At the AM05 level, orthorhombic ZrTiN2O [Fmm2] (remark: doubtful: it includes the strain energy of another functional's geometry) shows an energy of mixing from Zr2N2O and Ti2N2O in the I4/mmm structure of 25.24 meV/atom.